First-principles data

The (100) facet of LaMg2Pd2 (I4/mmm) (4.1 Å film) was studied in PET-OMat-S (machine-learned potential), where its surface energy per unit area equals 0.87 J m-2.